tetragonal (P42/nmc) phase of ZrO₂ doped with Mg on 3.12% of cation sites, with 1.56% of the O sites vacant for charge compensation, epitaxially strained to the (001) plane of the polar phase at -2% biaxial strain, in its own lowest-energy orientation, single Zr₃₁MgO₆₃ SQS / r²SCAN+rVV10 / effective number of nearest neighbors of Mg: 5.5 / mean bond length around Mg: 2.106 Å / effective number of nearest neighbors of Zr: 6.9 / mean bond length around Zr: 2.148 Å / effective number of nearest neighbors of O: 3.5 / mean bond length around O: 2.148 Å